AgCu5Cl6 (P3m1), -1.5% uniaxial strain along [11-20] by PET-OMat-S+D3(BJ) (machine-learned potential) => volume per atom 19.6 Å3/atom